Mobile electrons in PtZnY₂O₆ in #14 was studied in r²SCAN + SOC, where its maximum PF/τ at room temperature equals 12 ×10¹⁰ W/(m K² s), its maximum PF/τ at 600 K equals 30 ×10¹⁰ W/(m K² s) and its maximum PF/τ at 900 K equals 41 ×10¹⁰ W/(m K² s).